Calculated properties

| crystal | symmetry | theory | remark | Pb$_2$SnSe$_2$Te–Cd$_2$SnSe$_2$Te mixing energy (Immm endmembers as reference) [meV per atom] |
|---|---|---|---|---|
| CdPb3Sn2Se4Te2 | C2 | DFT (LDA) | doubtful: it includes the strain energy of another functional's geometry | 14.22 |